{"formula": "Ni7CuSi4", "sg": "No. 6", "xc": "r2SCAN meta-GGA", "calculated band gap [eV]": 0.0}